Simulation summary

At the PBEsol + Landauer transport level, F at the Σ5 (310)[001] symmetric tilt grain boundary in fcc Al (substituting for Al, 0.99 solute atoms per nm²) (remark: the same calculation in r2SCAN missed its lab check on pure metals' clean boundaries; may not be converged) shows an added area-specific resistance vs. the undoped boundary of 0.069 fΩ m², an area-normalized resistance of 0.387 fΩ m², a mean probability of electron backscattering at the interface of 37.0 % and a Landauer conductance divided by cross-sectional area of 0.9551 ×10¹⁵ S/m².

At the LC-ωPBE-D3(BJ)/SMD//B3LYP-D4 level, the breaking by water, helped by NH3, of the Si-Si bond of an edge Si(OH)2-Si on a ten-atom silicon cage capped with H (a (100)-face cluster model of silicon), in aqueous solution (explicit solvation by 3 further H2O, 1 mol dm⁻³ etchant, by an associative mechanism) (remark: this method missed its lab check) shows a Gibbs free energy of the reactant complex relative to the separated reactants at 25 °C of 5.9 kJ mol⁻¹, a G_rel of the Si–O bond-forming, H-transfer transition state TS1 (25 °C, zero at separated reactants) of 49.8 kJ mol⁻¹, a ΔG(INT1, adduct) at 25 °C relative to separated reactants of 40.6 kJ mol⁻¹, a G_rel of the second TS (Si–Si bond rupture, 25 °C, zero at the isolated reactants) of 48.0 kJ mol⁻¹, a free energy of intermediate 2, with the bond cleaved and a new group on the centre, relative to the isolated reactants at 25 °C of 23.9 kJ mol⁻¹ and a G(TS3, H transfer) − G(isolated reactants) at 25 °C of 32.6 kJ mol⁻¹.

At the rev-vdW-DF2//r²SCAN+rVV10 level, the removal of one surface atom as Co(g) on H-covered Co(0001) at a coverage of 1.6 H atoms/nm², starting from the clean surface (cell area 0.63 nm²) (remark: not checked against measurements; an upper bound) shows a removal energy at the easiest site found, with any ligands taken from the surface of 6.41 eV.

At the r²SCAN+rVV10 level, the etch step (*C)3CF + HF(g) → (*C)2CF2 + *CH (HF breaking the C-C back bond) on fully F-terminated diamond(111) (1 ML, one F per top-layer C) (in-plane cell area of 0.88 nm²) (remark: charges from the smooth valence density) shows a Bader charge of the reacting F atom at the transition state of -0.52 e and a Bader charge of the reacting H atom at the transition state of 0.21 e.